Calculations on ferroelectric LiTaO3 [R3c] (-2.4% biaxial strain in the (11-20) plane) with LDA yield a strain-induced change in total energy of 12.19 meV per atom and a ⟨σ_∥⟩ (tension positive) of -8.160 GPa.
With EAM (force field), we obtain for Co5Ag2Cu [P3m1] (-0.75% biaxial strain in the (0001) plane) a strain-induced change in total energy of 1.194 meV per atom and a ⟨σ_∥⟩ (tension positive) of -2.007 GPa.
Calculations on Ga2In3P5 [R3m, No. 160] ((0001) biaxial strain, ε_∥ = -4.5%, ε_⊥ = 0) with GFN1-xTB (tight binding) yield a strain-induced change in total energy of 56.44 meV per atom and a ⟨σ_∥⟩ (tension positive) of -9.077 GPa.
With PET-OMat-S (machine-learned potential), we obtain for LaOs3Si2 [P6/mmm, No. 191] (uniaxial strain ε = -1% along [11-20]) a strain-induced change in total energy of 0.729 meV per atom and a σ (uniaxial, tension positive) of -1.442 GPa.
With PBE, we obtain for AlGaIn2N6Sc2 [Pm, No. 6] (+1% isotropic strain within the (010) plane) a strain-induced change in total energy of 2.670 meV per atom and a ⟨σ_∥⟩ (tension positive) of 3.935 GPa.
Calculations on AlAs4Ga3 [Amm2, No. 38] (shear strain of +6.75% between the [100] and [010] directions) with PBEsol yield a strain-induced change in total energy of 9.330 meV per atom and a tangential stress of 1.931 GPa.
With PET-OMat-S (machine-learned potential), we obtain for L12 Pt3V (-1% isotropic strain within the (111) plane) a strain-induced change in total energy of 4.232 meV per atom and a ⟨σ_∥⟩ (tension positive) of -4.693 GPa.
With PBE, we obtain for GeSiN2O [Cm] (-0.5% uniaxial strain along [100]) a strain-induced change in total energy of 0.228 meV per atom and a σ (uniaxial, tension positive) of -0.897 GPa.
Calculations on BaKNbO6Zr [F-43m, No. 216] (+1.6% isotropic strain within the (001) plane) with SevenNet-0 (machine-learned potential) yield a strain-induced change in total energy of 7.741 meV per atom and a ⟨σ_∥⟩ (tension positive) of 5.209 GPa.
Calculations on novgorodovaite (CaCH2O3Cl) (-1.5% isotropic strain within the (001) plane) with PET-OMat-S+D3(BJ) (machine-learned potential) yield a strain-induced change in total energy of 2.464 meV per atom and a ⟨σ_∥⟩ (tension positive) of -2.281 GPa.
With MACE-MPA-0 (machine-learned potential), we obtain for PbSi7C8 [P3m1] (-2% uniaxial strain along [0001]) a strain-induced change in total energy of 5.963 meV per atom and a σ (uniaxial, tension positive) of -8.401 GPa.
With PET-MAD-S 1.6+D3(BJ) (machine-learned potential), we obtain for Sc3InAlN5 [I4mm] (+3% biaxial strain in the (110) plane) a strain-induced change in total energy of 22.61 meV per atom and a ⟨σ_∥⟩ (tension positive) of 10.20 GPa.
With MACE-MPA-0 (machine-learned potential), we obtain for zinc-blende GaAs [F-43m] (+4.5% shear strain between [110] and [001]) a strain-induced change in total energy of 6.829 meV per atom and a tangential stress of 2.053 GPa.
With GFN1-xTB (tight binding), we obtain for Al6As6GaP [Imm2, No. 44] (shear strain of +1.5% between the [010] and [100] directions) a strain-induced change in total energy of 0.298 meV per atom and a tangential stress of 0.290 GPa.
With PET-MAD-S 1.6 (machine-learned potential), we obtain for a sheet of TaSe2 (+1% uniaxial strain in its plane, at right angles to a shortest lattice vector) a strain-induced change in total energy of 0.780 meV per atom and a uniaxial stress as force per unit width (positive for tension) of 0.703 N/m.
Calculations on HfO8Ti3 [P2, No. 3] (+0.75% isotropic strain within the (001) plane) with PET-OMAD-S (machine-learned potential) yield a strain-induced change in total energy of 1.233 meV per atom and a ⟨σ_∥⟩ (tension positive) of 2.455 GPa.